crystal; symmetry; system; theory; result; expt.
ZnBe15O16; P-4m2; temperature: 300; DFT-r2SCAN; "average lattice thermal conductivity κL at 300 K without isotope scattering (Boltzmann transport equation, r2SCAN) 181.93 W/m·K; 4-phonon to total scattering rate ratio for heat-carrying modes (phonon BTE, r2SCAN, 300 K) 4.0 %; phonon mean free path at 50% cumulative lattice thermal conductivity at 300 K (BTE, r2SCAN) 85.9 nm"; -
CsCl-type CoFe; -; -; DFT-r2SCAN; "theoretical density 8.36 g/cc; E_hull (compound itself excluded from the hull) -21 meV atom⁻¹; cohesion energy 4.90 eV per atom; DOS at the Fermi level 0.32 per eV per atom"; density 8.2 g/cm³ (wairauite)